Computed values

| formula | case | functional | remark | ¹¹⁵In NQCC (C_Q) [MHz] |
|---|---|---|---|---|
| a-InGaZnO4 cooled at a rate of 270 × 10¹² K/s | In atom (bonded to 5 O; to 6 O without the defect; 3.33 Å from the defect) at an O vacancy holding two H (charge +2; as one H on metal and a hydroxyl; the missing O was bonded to 2 In and 2 Zn; nearest metals Zn at 1.7 Å, Zn at 1.9 Å, In at 2.9 Å, In at 3.4 Å and Ga at 3.5 Å) | HSE06 on r²SCAN geometries | such values missed their lab check, which had only other elements; a learned potential made the glass; includes a lasting rearrangement of the glass | -326 |